Crystal  Space group  System  Functional  Remark  Result
natisite-type Na2TiGeO5  -  neutral hydrogen interstitial defect (H_i), vs. pure elements, 36 atoms/cell  vdW-DF  doubtful: it includes the strain energy of another functional's geometry  defect formation energy 2.28 eV
orthorhombic calcium zirconium trioxide  #62  ruthenium substitutional on zirconium (Ru_Zr), 1 out of 8  PBEsol  -  computed gap between filled and empty levels 0.064 eV
Sc5SnTe5  #12  -  PBEsol  -  density of states within about 0.4 eV of the Fermi level 0.304 states/eV per atom; shear modulus (Hill average) 35.09 GPa; Young's modulus (Hill average) 86.99 GPa; Poisson's ratio (Hill average) 0.239; longitudinal speed of sound in a polycrystal 4.257 km/s; transverse speed of sound in a polycrystal 2.492 km/s
BaMg2S3 (0 1 0)  #71  12.9 Å thick film  HSE06  -  surface energy 0.43 J/m²
Ni2SnSb  Pmmn  As substituting for Sb, 1 in 8  HSE06  -  density of states within about 0.4 eV of the Fermi level 0.342 states/eV per atom
Zr2BTe  #194  -  r2SCAN  -  lowest optical phonon at the zone centre (negative if imaginary) 90.04 cm⁻¹
PtZn4Ag4  Cm  -  r2SCAN  -  density 10.51 g/cm³; mean distance to the nearest neighbour 2.620 Å; lattice constant a 10.25 Å; lattice constant b 4.252 Å; lattice constant c 8.192 Å; β of the conventional cell 128.2 °
RbNa2Bi  Fm-3m  -  HISS  -  computed band gap 0.70 eV
indium orthovanadate-V  -  aluminum substitutional on indium (Al_In), 1 out of 4  PBEsol  -  substitution energy -2.94 eV
Cs2RbCrF6  Fm-3m  -  PBEsol  -  shear modulus (Hill average) 15.14 GPa; Young's modulus (Hill average) 40.01 GPa; elastic constant C11 78.43 GPa; elastic constant C12 16.83 GPa; elastic constant C44 9.00 GPa; highest zone-centre vibration of the computed cell 526.5 cm⁻¹
ordered GaAs0.6Sb0.4  #119  -  r2SCAN  -  lattice constant a 4.146 Å; lattice constant c 29.22 Å
Cs2AgCuBr5Cl  #107  -  r2SCAN  -  density 4.629 g/cm³; mean distance to the nearest neighbour 2.676 Å; lattice constant a 7.474 Å; lattice constant c 11.20 Å; mean distance from Br to its nearest neighbour 2.412 Å; mean distance from Cl to its nearest neighbour 2.409 Å